DFT results

With GGA-PBEsol, we obtain for Y2NiMg [P4/mmm] (on the lattice of Y2NiZn) (remark: doubtful) a phonon-limited resistivity along the c axis at 300 K of 37.28 μΩ-cm.